[DFT-PBE] orthorhombic Ag2Cu2OS (Cmm2), under uniaxial strain of -3% in the [100] direction: hole mass (harmonic mean over directions) = 0.360 m_e, energy relative to the unstrained cell = 1.179 meV/atom, uniaxial stress, positive in tension = -0.630 GPa